First-principles data

Calculations on a C atom (bonded to O and Cr, and to 2 Ru and Al of the surface; one of 4 alike) of intact adsorbed Cr(CO)6 on clean RuAl(110) (coverage = 1.00/nm2) with RPBE ΔSCF on r2SCAN+rVV10 geometries (remark: its lab check passed, but had no case like this; at best metastable, as a reacted form is lower) yield a BE(C 1s) relative to the Fermi edge with single-line experimental calibration of 285.26 eV. Calculations on the etch step (*Si)SiF3 + H2O(g) → *SiH + SiF3(OH)(g) (H2O breaking the last Si-Si back bond; once the site has reacted with 2 HF) on (2×1) Si(100) with H on every dimer atom, one each (cell area 1.18 nm²) with transition-state theory on rev-vdW-DF2//r2SCAN+rVV10 (remark: r2SCAN+rVV10 missed its lab check on barriers) yield a common logarithm of the reaction frequency per free site in s⁻¹ at 25 °C, gas supplied at 1 Torr of -18.6, a common logarithm of the reaction frequency per free site in s⁻¹ at 250 °C, gas supplied at 1 Torr of -9.7, a common logarithm of the reaction frequency per free site in s⁻¹ at 600 °C, gas supplied at 1 Torr of -4.8, a log10 of the kinetic constant in s⁻¹ for the adsorbed molecule passing over the barrier at 25 °C of -11.9 and a log10 of the kinetic constant in s⁻¹ for the adsorbed molecule passing over the barrier at 250 °C of -1.9. Calculations on the reaction HfCpCl3 → C5H4Cl3Hf* + H* (by C-H scission; HfCpCl3 = trichloro(cyclopentadienyl)hafnium) at a full inhibitor layer of (dimethylamino)trimethylsilane (bound by SiMe3(NMe2) → SiC5H14N* + ½ H2; 1.9 per nm²) on bare Ru(0001) (1.57 nm² cell, gas at 10 Pa) with transition-state theory on optB88-vdW//r2SCAN+rVV10 (remark: not checked against measurements; from a constrained structure, not a true saddle; the inhibitors move aside, over an unknown barrier; the top may be a constrained point on the way into the layer; with estimated vibrations) yield a log k (base 10, k in s⁻¹) for the surface reaction from the adsorbed state at 250 °C of 6.2. Calculations on CH$_{2}$CHC(O)CHCCC adsorbed on the Ir (211) facet with r2SCAN+rVV10//rev-vdW-DF2 (remark: the same calculation in rev-vdW-DF2 missed its lab check) yield a reaction energy to form it from the gases CH$_{4}$, H$_{2}$O and H$_{2}$ of 7.68 eV. Calculations on an O atom (in OH; bonded to H, and to Si of the surface; accepting an H bond from N) of reacted H2O (split into OH (on Si) and H (on N)) on amorphous Si3N4 with 4.3 F and 4.3 NH per nm² (coverage = 0.86/nm2) with r2SCAN on r2SCAN+rVV10 geometries (remark: one small patch, and a learned potential made the glass; the surface is metastable, as it has a lower form; other products may be lower) yield a ground-state QTAIM charge of O of -1.46 e, a net Bader charge of the core-ionized oxygen atom, core-hole charge included of -0.98 e and a core-hole-induced increase in the adsorbate's Bader electron count (overestimates CT) of 0.19. With PBEsol ΔSCF on r2SCAN geometries, we obtain for a vacancy of In next to interstitial H in CuAu-I ordered InGaAs2 (P-4m2) (In and Ga in alternate (001) planes (the real alloy is mostly random), charge -2, atom: Ga with 4 As at 2.44 to 2.52 Å, 4.1 Å from the defect) (remark: such values missed their lab check, which had only other elements; one k-point can split like atoms by about 0.3 eV) a ΔE$_{B}$(Ga 2p) relative to the perfect crystal of -0.54 eV. Calculations on Sb on Se's site in Zn4SeS3 (P-43m) (an ordered alloy) with DD-RSH-CAM (remark: an unsure finite-size correction; this method missed its lab check) yield a (+5/+1) charge transition level above the VBM of 0.56 eV and a (+5/+1) charge transition level below the CBM of 3.14 eV. With r2SCAN, we obtain for an O atom (bonded to 2 Ga and 1 Zn; 2.33 Å from the defect) at an O vacancy (charge 0; the missing O was bonded to 3 Ga; nearest metals Ga at 1.4 Å, Ga at 1.6 Å, Ga at 2.3 Å, Zn at 3.2 Å and Ga at 3.3 Å) in amorphous ternary oxide containing gallium and zinc in a mole ratio of 2 to 1 (remark: not checked against measurements; a learned potential made the glass; with the core hole its sign may differ) an initial-state O 1s core-level binding energy shift relative to the O average in the defect-free film of 0.06 eV and a ΔE$_{B}$(O 1s, initial state) with respect to the same site in the defect-free cell of 0.38 eV. Calculations on the gas-phase ion-pair formation e⁻ + SnMe2I2 → SnMe2I⁺ + I⁻ + e⁻ with CCSD(T)//ωB97X-D3(BJ) (remark: not checked against measurements) yield a thermochemical reaction threshold ΔE(0 K) of 6.65 eV. Calculations on F at the Σ9 (221)[1-10] symmetric tilt grain boundary in fcc Cu (1.3 solute atoms per nm²) with RPBE (remark: the same calculation in r2SCAN missed its lab check) yield an impurity segregation energy at its preferred segregation site, relative to its preferred site in bulk copper (negative if bound) of -0.62 eV. Calculations on the Al adatom on Ca-terminated C15 Al2Ca(100) (ideal cut, lowest-energy termination) with RPBE + transition-state theory with r2SCAN vibrations (remark: the same calculation in r2SCAN missed its lab check on pure metals' adatoms; this ideal face wouldn't be stable in equilibrium) yield a log₁₀[D/(cm² s⁻¹)] of the defect itself at 300 °C in the slower of two perpendicular surface directions of -7.9, a base-10 logarithm of the surface mass diffusivity δD in cm³/s for the stoichiometric crystal at 100 °C, along the slower of two orthogonal in-plane directions of -23.7, a base-10 logarithm of the surface mass diffusivity δD in cm³/s for the stoichiometric crystal at 300 °C, along the slower of two orthogonal in-plane directions of -18.8 and a base-10 logarithm of the surface mass diffusivity δD in cm³/s for the stoichiometric crystal at 400 °C, along the slower of two orthogonal in-plane directions of -17.4. With r2SCAN+rVV10, we obtain for octafluorocyclobutane adsorbed on α-cristobalite SiO2(101) with 4.9 single silanols per nm² (molecular adsorption, coverage 0.61 nm⁻²) (remark: this method missed its lab check) an adsorption energy E$_{ads}$ (negative = exothermic) of -0.45 eV. With r2SCAN ΔSCF on r2SCAN+rVV10 geometries, we obtain for a C atom (bonded to H and 2 C; one of 5 alike) of intact adsorbed aniline on bare NiAl(110) (coverage 1.08 per nm²) (remark: its lab check passed, but had no case like this) a BE(C 1s) relative to the Fermi edge with single-line experimental calibration of 284.69 eV. With RPBE, we obtain for O diffusion along the Σ3 (110) twist grain boundary in bcc Mo (remark: the same calculation in r2SCAN missed its lab check) a barrier to interstitial diffusion of O along [1-12] of 0.80 eV and a barrier to interstitial diffusion of O along [1-1-1] of 0.87 eV. With CCSD(T)//ωB97X-D3(BJ), we obtain for the CO⁺ + IrBr(CO) + 2e⁻ fragmentation channel of gas-phase IrBr(CO)$_{2}$ under electron impact (remark: not checked against measurements; includes a large, rough spin-orbit shift) a thermochemical reaction threshold ΔE(0 K) of 16.57 eV. With ωB97M-V//ωB97X-D3(BJ), we obtain for gaseous Hf(SH)3⁻ (rearranged, anion of: tris(sulfanyl)hafnium) a multiplicity of the most stable spin state of 1.